[DFT-PBEsol] Mg2BeHgZn2S6 [C2]: hole effective mass mh* harmonically averaged over directions = 0.550 m_e, GH = 26.99 GPa, VRH Young's modulus = 71.73 GPa, highest Γ-point phonon frequency of the simulation cell = 530.9 cm^-1, Poisson's ratio from the Hill-averaged bulk and shear moduli = 0.329, longitudinal wave velocity of the polycrystalline aggregate = 5.147 km/s
[PET-MAD-S 1.6 (machine-learned potential)] Sr₃S₂Se [#164]: elastic constant C44 = 39.70 GPa, Poisson's ratio from the Hill-averaged bulk and shear moduli = 0.232, longitudinal wave velocity of the polycrystalline aggregate = 4.889 km/s, speed of sound (shear waves, polycrystal) = 2.890 km/s, θD from the mean sound velocity = 311.4 K
[DFT-r2SCAN] AlGaO₂ [#9]: mass density = 3.561 g cm⁻³, average nearest-neighbor distance = 1.809 Å, a = 5.706 Å, unit cell dimension b = 8.218 Å, c-axis length = 5.701 Å, angle between the a and c axes of the conventional cell = 116.1 deg
[DFT-PBEsol] KLaIn₂I₆ [#146]: lowest ω_opt(Γ) (< 0 if imaginary) = 22.85 cm^-1, mean clamped-ion dielectric constant = 4.651, directionally averaged long-wavelength refractive index = 2.157
[DFT-r2SCAN] Au₂CuSn [#160], biaxially strained by -1.5% in the (10-10) plane, cell otherwise fixed: average nearest-neighbor distance = 2.604 Å, minimum first-shell distance around Cu = 2.577 Å, maximum distance from Cu to its first-shell neighbors = 2.669 Å
[GW (G₀W₀@PBE)] AlIn₄P₄Sb [#1]: calculated bandgap = 1.30 eV
[DFT-PBEsol] TiNbMo₆ [#38]: room-temperature resistivity = 6.0 μΩ cm
[rev-vdW-DF2] Sc₆Al₂CN [#225]: average DOS within approximately ±0.2 eV of the Fermi level = 0.339 states/eV per atom